DFT results

r2SCAN+rVV10 predicts that atomic N adsorbed on bare 4H-SiC(11-20) (coverage 0.93 per nm²) (remark: a bond of the surface opens) has a shortest bond from adsorbate N to surface Si of 1.73 Å and a shortest bond from adsorbate N to surface C of 1.53 Å.
r2SCAN+rVV10 gives atomic N adsorbed on β-Si3N4(0001) with 6.0 Cl and 6.0 NH per nm² (coverage 0.67 per nm²) (remark: at best metastable, as a reacted form is lower in r2SCAN+rVV10; a bond of the surface opens) a shortest bond from adsorbate N to surface Si of 1.70 Å and a shortest bond from adsorbate N to surface N of 1.33 Å.